## Fe4Co (R-3m)
DFT (PBEsol) results
remark: doubtful
volume: 9.8 Å^3/atom

## WS2, sheet, +2% biaxial strain in its plane
r2SCAN meta-GGA results
CBM depth below vacuum: 4.39 eV